First-principles data

BLYP gives a neutral Tl antisite on the Cl site (site 1 of 2) in AgCl₆CuTl₂ (space group I4/mmm) (30-atom supercell, elemental reference states) (remark: doubtful: it includes the strain energy of another functional's geometry) a defect formation energy of 0.11 eV. rVV10 predicts that a neutral Se antisite on the S site (next to 1 Hf and 2 Pt) in HfPt₃S₂Se₆ (space group Cm) (calculated in a cell of 24 atoms) (remark: doubtful: it relaxed to a cell whose proportions differ from the given one's by over 8%) has a density of states within about 0.4 eV of the Fermi level of 0.191 states/eV per atom. SevenNet-l3i5 (machine-learned potential) gives an O substitutional on N (site 1 of 3) in In₂N₆Sc₃Y (space group C2) (1 in every 18 substituted) a substitution energy of -2.67 eV. r2SCAN meta-GGA gives a Na substitutional on Sr (15-fold site) in PtSn₃Sr₃ (space group P1̄) (1 in every 12 substituted) a lattice constant a of 4.803 Å, a lattice constant b of 6.390 Å, a lattice constant c of 15.03 Å, a mean distance from the doped site to its 15 nearest neighbours of 3.620 Å and a change in volume per atom of -0.755 %. HSE06+D3 predicts that Pd₃S₈V₂ (space group P3̄m1) has a lattice constant a of 7.204 Å, a lattice constant c of 6.766 Å, a density of 3.701 g/cm³, a mean distance to the nearest neighbour of 2.160 Å and a mean spacing of the layers of 6.766 Å. PET-MAD-S 1.6 (machine-learned potential) gives CdHg2S2Se (space group Cmc21) (remark: without LO-TO splitting) a top optical phonon of 275 cm-1. DFT (PBEsol) gives a Mo substitutional on Ge (5-fold site) in tetragonal Ge₃Ru₂ (dopant: Mo, 8.33%) (remark: doubtful: the moment doesn't fit the electron count, so bands are partly filled on this k-mesh) a net spin moment of the cell of 1.75 μB and a largest spin moment on one atom of 0.713 μB. HISS gives HNSr(001) surface (space group Cmcm) (t_film = 10.8 Å) a theoretical smallest direct gap of 2.758 eV. DFT (PBEsol) predicts that Se₅SrY₄(110) surface (space group C2/m) (t_film = 7.7 Å) has a density of states within about 0.2 eV of the Fermi level of 0.646 states/eV per atom. DFT-LDA gives AsSBr (space group P21/m) a hole mass (harmonic mean over directions) of 1.202 m_e. PET-OMat-S (machine-learned potential) predicts that Fe8Co2Si (space group C2/m) has a volume of 11.3 Å³/atom. r2SCAN meta-GGA gives Cu₂O₃(110) surface (space group Fdd2) (t_film = 3.7 Å) an ionization energy of 6.61 eV.